- SrIr2As2 (I4/mmm): SevenNet-0 (machine-learned potential) elastic constant C11 137.5 GPa, elastic constant C12 79.66 GPa, elastic constant C13 41.94 GPa, elastic constant C33 56.69 GPa, elastic constant C44 -0.39 GPa
- CsNbO3 (R3m): DFT (LDA) (remark: doubtful: the cell is unstable against strain in DFT) elastic constant C11 191.5 GPa, elastic constant C12 64.34 GPa, elastic constant C13 31.48 GPa, elastic constant C33 203.1 GPa, elastic constant C44 16.50 GPa, shear modulus (Hill average) 38.56 GPa
- BaZn2Si2 (P-3m1): PET-OMat-S (machine-learned potential) (remark: doubtful: the cell is unstable against strain in DFT) elastic constant C11 72.98 GPa, elastic constant C12 26.00 GPa, elastic constant C13 34.41 GPa, elastic constant C33 80.04 GPa, elastic constant C44 -10.48 GPa
- Rb2SrSnS4 (I-42m): SevenNet-0+D3(BJ) (machine-learned potential) elastic constant C11 42.08 GPa, elastic constant C12 6.31 GPa, elastic constant C13 11.47 GPa, elastic constant C33 61.26 GPa, elastic constant C44 -1.65 GPa